1. ligand redistribution Ti(CH<sub>3</sub>)Cl<sub>3</sub>(g) + Al(C<sub>2</sub>H<sub>5</sub>)<sub>3</sub>(g) → Ti(C<sub>2</sub>H<sub>5</sub>)(CH<sub>3</sub>)Cl<sub>2</sub>(g) + Al(C<sub>2</sub>H<sub>5</sub>)<sub>2</sub>Cl(g): ωB97X-D3(BJ) newly formed Ti–C bond distance in product 1 2.02 Å, first-product Mayer bond order for the newly created Ti–C bond 1.12, q<sub>Hirshfeld</sub>(Ti) in product 1 0.47 e, d(Al–Cl) of the new bond in the second product 2.11 Å, second-product Mayer bond order for the newly created Al–Cl bond 1.14, Hirshfeld atomic charge of Al in the second reaction product 0.56 e